Computed values

| Compound | Method | Reaction enthalpy at 298 K [eV] |
|---|---|---|
| reaction of MoBr4 gas with 2 CH3CH2OH gas to form solid molybdenum, 2 CH3CHO(g) and 4 HBr(g) | CCSD(T) with measured sublimation enthalpies | 1.31 |